{"compound": "YScCu2Ga2", "space_group": "P-3m1", "system": "at 3 GPa", "method": "r2SCAN+SOC", "volume [Å³ per atom]": 17.2}
{"compound": "Ba2La2O2Se2S", "space_group": "C2/m, no. 12", "method": "SevenNet-0 (machine-learned potential)", "volume [Å³ per atom]": 27.7}
{"compound": "Cu2Al2Se3S", "space_group": "C2, no. 5", "method": "HSE06", "volume [Å³ per atom]": 21.1}
{"compound": "Pb3SiGe4", "space_group": "Amm2, no. 38", "method": "AM05", "volume [Å³ per atom]": 29.2}